La4Pd2Zn2BC [#139] (ε_[100] = +1.2%, uniaxial) was studied in HSE06 hybrid DFT, where its density of states within about 0.2 eV of the Fermi energy equals 0.472 states/eV per atom, its strain energy Es equals 0.517 meV per atom and its stress along the uniaxial loading direction (positive for tension) equals 0.602 GPa. NbRhSb [F-43m] was studied in r2SCAN meta-GGA, where its second-order elastic constant C44 equals 36.63 GPa, its Voigt-Reuss-Hill Poisson ratio ν_VRH equals 0.399, its polycrystalline P-wave velocity equals 4.916 km s⁻¹, its polycrystalline transverse sound velocity equals 2.017 km s⁻¹ and its elastic Debye temperature θD equals 251.7 K. SrPbTe2 [#166] was studied in r2SCAN meta-GGA, where its calculated density equals 6.242 g/cm³, its mean distance to the closest neighbouring atom equals 3.308 Å, its cell length a equals 4.689 Å, its c-axis lattice parameter equals 23.05 Å and its average of the 6 shortest interatomic distances from the Pb site equals 3.297 Å. Within WC, InAl2N3 [P3m1] (+2% uniaxial strain along [0001]) is found to have an atomic volume of 12.2 Å3/atom.